## amorphous InGaZnO4 of low density (5.53 g/cm³), O atom (bonded to 1 In, 1 Ga and 1 Zn; 3.25 Å from the defect) at an O vacancy (charge 0; the missing O was bonded to 1 Ga and 2 Zn; nearest metals Zn at 1.7 Å, Ga at 1.9 Å, Zn at 2.5 Å, Zn at 3.3 Å and Ga at 3.8 Å)
HSE06 on r²SCAN geometries results
remark: such values missed their lab check; a learned potential made the glass; it may ionize in a larger cell
C_Q (e²qQ/h) of ¹⁷O: 4.17 MHz